Simulation summary

[r2SCAN+rVV10] shorted capacitor of polar (Pca21) Hf0.5Zr0.5O2 (001) on Ti-ended TiN(111) and under Ta-ended TaN(111), 8 cation planes thick, ordered alloy, rock-salt TiN and rock-salt TaN strained to fit the film, abrupt single-domain model, polarization counted from cubic fluorite, polarized toward the top interface, planes counted from the interface that the polarization points away from (remark: not checked against measurements): Fermi-level density of states of cation layer 1 = 0.19 per eV per cation, Fermi-level density of states of cation layer 2 = 0.0083 per eV per cation, Fermi-level density of states of cation layer 3 = 0.00088 per eV per cation, Fermi-level density of states of cation layer 4 = 7.2e-05 per eV per cation, Fermi-level density of states of cation layer 5 = 5.5e-05 per eV per cation, Fermi-level density of states of cation layer 6 = 0.00072 per eV per cation
[r2SCAN+rVV10] short-circuited W(110)/ZrO2(001)/W(110) capacitor with a polar Pca2_1 film, t = 10 cation planes, bcc W electrode adopting the film lattice, abrupt interfaces, monodomain, P counted from cubic fluorite, cation planes counted from the interface P points away from (remark: not checked against measurements): Fermi-level density of states of cation layer 1 = 0.088 per eV per cation, Fermi-level density of states of cation layer 2 = 0.0054 per eV per cation, Fermi-level density of states of cation layer 3 = 0.00025 per eV per cation, Fermi-level density of states of cation layer 4 = 1.7e-05 per eV per cation, Fermi-level density of states of cation layer 5 = 1.4e-06 per eV per cation, Fermi-level density of states of cation layer 6 = 3.2e-06 per eV per cation
[r2SCAN+rVV10] short-circuited TiN(111)/Hf0.5Zr0.5O2(001)/TiN(111) capacitor with a polar Pca2_1 film and Ti-terminated electrodes, 8 cation planes thick, ordered alloy, rock-salt TiN strained to fit the film, abrupt single-domain model, polarization counted from cubic fluorite, with 1/2 O removed and 1/2 F added for each outermost cation at its top interface, polarized toward the top interface, planes counted from the interface that the polarization points away from (remark: not checked against measurements): Fermi-level density of states of cation layer 1 = 0.21 per eV per cation, Fermi-level density of states of cation layer 2 = 0.011 per eV per cation, Fermi-level density of states of cation layer 3 = 0.0015 per eV per cation, Fermi-level density of states of cation layer 4 = 0.00020 per eV per cation, Fermi-level density of states of cation layer 5 = 0.00041 per eV per cation, Fermi-level density of states of cation layer 6 = 0.0050 per eV per cation
[r2SCAN+rVV10] polar orthorhombic Hf0.5Zr0.5O2(111) thin film (space group Pca2_1) with platinum (111) top and bottom electrodes shorted together, 6 cation planes thick, ordered alloy, fcc Pt strained to fit the film, abrupt single-domain model, polarization counted from cubic fluorite, with 1/2 O removed for each outermost cation at its top interface, polarized toward the top interface, planes counted from the interface that the polarization points away from (remark: not checked against measurements; an electrode reconstructed): Fermi-level density of states of cation layer 1 = 0.031 per eV per cation, Fermi-level density of states of cation layer 2 = 0.0021 per eV per cation, Fermi-level density of states of cation layer 3 = 0.00012 per eV per cation, Fermi-level density of states of cation layer 4 = 0.00018 per eV per cation, Fermi-level density of states of cation layer 5 = 0.0032 per eV per cation, Fermi-level density of states of cation layer 6 = 0.063 per eV per cation
[r2SCAN+rVV10] a shorted capacitor of polar (Pca21) Hf0.5Zr0.5O2 (001) between TaC(110) electrodes, 8 cation planes thick, ordered alloy, rock-salt TaC strained to fit the film, abrupt single-domain model, polarization counted from cubic fluorite, planes counted from the interface that the polarization points away from (remark: not checked against measurements): Fermi-level density of states of cation layer 1 = 0.043 per eV per cation, Fermi-level density of states of cation layer 2 = 0.0022 per eV per cation, Fermi-level density of states of cation layer 3 = 0.00018 per eV per cation, Fermi-level density of states of cation layer 4 = 2.3e-05 per eV per cation, Fermi-level density of states of cation layer 5 = 4.1e-05 per eV per cation, Fermi-level density of states of cation layer 6 = 0.00044 per eV per cation
[r2SCAN+rVV10] short-circuited Ni(111)/Hf0.5Zr0.5O2(001)/Ni(111) capacitor with a polar Pca2_1 film, single-domain ordered-alloy slab with 8 cation planes, face-centered cubic nickel strained to match it, abrupt contacts, P = 0 for cubic fluorite, planes indexed in the direction of P (remark: not checked against measurements): Fermi-level density of states of cation layer 1 = 0.039 per eV per cation, Fermi-level density of states of cation layer 2 = 0.0020 per eV per cation, Fermi-level density of states of cation layer 3 = 0.00013 per eV per cation, Fermi-level density of states of cation layer 4 = 1.2e-05 per eV per cation, Fermi-level density of states of cation layer 5 = 2.8e-05 per eV per cation, Fermi-level density of states of cation layer 6 = 0.00033 per eV per cation
[r2SCAN+rVV10] zero-bias junction of w-ZnO(0001) with Ti-terminated TiN(111) on both sides, 8 cation planes thick, rock-salt TiN strained to fit the film, single domain, planes counted from the interface that the polarization points away from (remark: not checked against measurements; an interface reacted): Fermi-level density of states of cation layer 1 = 0.12 per eV per cation, Fermi-level density of states of cation layer 2 = 0.030 per eV per cation, Fermi-level density of states of cation layer 3 = 0.013 per eV per cation, Fermi-level density of states of cation layer 4 = 0.012 per eV per cation, Fermi-level density of states of cation layer 5 = 0.013 per eV per cation, Fermi-level density of states of cation layer 6 = 0.013 per eV per cation
[r2SCAN+rVV10] short-circuited Ru(0001)/HfO2(111)/Ru(0001) capacitor with a polar Pca2_1 film, 6 cation planes thick, hcp Ru strained to fit the film, abrupt single-domain model, polarization counted from cubic fluorite, with 1 O removed for each outermost cation at its top interface, polarized toward the top interface, planes counted from the interface that the polarization points away from (remark: not checked against measurements): Fermi-level density of states of cation layer 1 = 0.12 per eV per cation, Fermi-level density of states of cation layer 2 = 0.0060 per eV per cation, Fermi-level density of states of cation layer 3 = 0.00035 per eV per cation, Fermi-level density of states of cation layer 4 = 0.00081 per eV per cation, Fermi-level density of states of cation layer 5 = 0.017 per eV per cation, Fermi-level density of states of cation layer 6 = 0.28 per eV per cation
[r2SCAN+rVV10] (001) slab of Hf0.5Zr0.5O2 in the monoclinic P21/c phase between shorted Rh(110) capacitor plates, 8 cation planes thick, ordered alloy, clamped to the polar phase's lattice, twofold axis a along the polar phase's long axis, fcc Rh strained to fit the film, abrupt single-domain model, planes counted from an interface, mean of both sides (remark: not checked against measurements): Fermi-level density of states of cation layer 1 = 0.078 per eV per cation, Fermi-level density of states of cation layer 2 = 0.00355 per eV per cation, Fermi-level density of states of cation layer 3 = 0.000235 per eV per cation, Fermi-level density of states of cation layer 4 = 1.05e-05 per eV per cation